DFT results

Formula & Symmetry & System & Theory & Remark & Result \\
\hline
zircon GdO4V & - & As incorporated on the O sublattice, 1 in 24 & HSE06 & - & calculated energy of the lowest unoccupied state relative to the highest occupied state 1.298 eV; net μ_spin per cell 43 μ_B; maximum site-projected spin moment 6.946 μ_B \\
AgBaSbSr & F-43m & Pb incorporated on the Sb sublattice, 1 in 8 & TM & - & calculated energy of the lowest unoccupied state relative to the highest occupied state 0.000 eV \\
As2Ga6NP3 & Pm & neutral P self-interstitial, 24-atom cell & HSE06 & - & calculated energy of the lowest unoccupied state relative to the highest occupied state 0.000 eV \\
As3BiGa4 & P-43m & Se incorporated on the As sublattice, 1 in 12 & LDA & - & calculated energy of the lowest unoccupied state relative to the highest occupied state 0.000 eV \\
O5SnW & C2 & Al incorporated on the Sn sublattice, 1 in 4 & DD-PBE0 & - & calculated energy of the lowest unoccupied state relative to the highest occupied state 1.939 eV; net μ_spin per cell 1 μ_B; maximum site-projected spin moment 0.730 μ_B \\
wolframite-type GaO4Ta & P2/c & Re incorporated on the Ta sublattice, 1 in 4 & optB88-vdW & - & calculated energy of the lowest unoccupied state relative to the highest occupied state 0.279 eV \\
CaSn3Se4 & Cmmm & - & HSE06 & - & calculated energy of the lowest unoccupied state relative to the highest occupied state 0.000 eV \\
FeLa2O6Sn & R-3 & Zr incorporated on the La sublattice, 1 in 6 & HSE12s & not the ground state & calculated energy of the lowest unoccupied state relative to the highest occupied state 2.754 eV; net μ_spin per cell 13 μ_B; maximum site-projected spin moment 4.265 μ_B \\
O7V3 & Pmmn & neutral vacancy on the O sublattice (site 1 of 3), 40-atom cell & HISS & - & calculated energy of the lowest unoccupied state relative to the highest occupied state 1.213 eV; net μ_spin per cell 6 μ_B; maximum site-projected spin moment 1.439 μ_B \\
GaIn4N6Sc & Cm & neutral vacancy on the In sublattice (site 1 of 4), 36-atom cell & LDA & - & calculated energy of the lowest unoccupied state relative to the highest occupied state 0.167 eV \\
Rb3OI & P63/mmc & S substituting for I, 1 in 6 & DD-RSH-CAM & doubtful: the k-mesh, or the interpolation on it, may be too coarse & calculated energy of the lowest unoccupied state relative to the highest occupied state 2.545 eV \\
SrP4 & P21/c & neutral P vacancy (4-fold site), 30-atom cell & HSE06 & - & calculated energy of the lowest unoccupied state relative to the highest occupied state 0.474 eV; net μ_spin per cell 1 μ_B; maximum site-projected spin moment 0.264 μ_B \\